compound & space group & method & G-modulus [GPa] & Young modulus [GPa] \\
\hline
orthorhombic Li$_{2}$BeO$_{2}$ & Amm2 & r2SCAN+rVV10 & 54 & 136 \\